Q: What does RPBE on r2SCAN geometries give for Na impurity in cubic Ni3Si in Pm-3m, cubic (rich limits from the elemental reference phases or the onset of spontaneous vacancy formation, neglecting secondary compound phases) (remark: the same calculation in r2SCAN missed its lab check; this route is in doubt)?
A: The equilibrium activation energy of diffusion by Ni vacancies, from its most stable site (Ni-rich) is 2.88 eV and the equilibrium activation energy of diffusion by Ni vacancies, from its most stable site (Si-rich) is 1.53 eV.

Q: What does DD-PBE0 on HSE06 geometries give for a gallium-on-arsenic antisite defect adjacent to a nitrogen-for-arsenic substitution in zinc-blende AsGa in F-43m, cubic (charge 0, spin 1, about Cs symmetry, nucleus: Ga with 3 As at 2.44 to 2.45 Å and 1 Ga at 2.59 Å, 2.59 Å from the atom with the most spin, mean of 2 alike) (remark: the ground state is unsure)?
A: The net spin on the atom (in its Voronoi cell) is 0.218 electrons.

Q: What does GGA-PBEsol give for monoclinic (P21/c) Hf0.5Zr0.5O2 with Tb on 18.8% of the cation sites and compensating vacancies on 4.69% of the O sites (stress-free, one quasi-random Hf13Zr13Tb6O61 cell) (remark: not checked against measurements)?
A: The shortest edge of the pseudocubic cell is 5.191 Å, the middle edge of the pseudocubic cell is 5.219 Å and the longest edge of the pseudocubic cell is 5.329 Å.

Task: estimate the rev-vdW-DF2//r2SCAN+rVV10 result for the etch step (*Ge)(*GeH)2GeH + H(g) → Ge-H-Ge, with the radical bridging the two atoms whose bond has parted (H• breaking the Ge-Ge chain bond) on slab of Ge(110) whose top-layer atoms are each capped with one H (supercell cross-section 1.36 nm²) (remark: not checked against measurements).
Answer: reaction energy (from the separated reactants to the product) -0.65 eV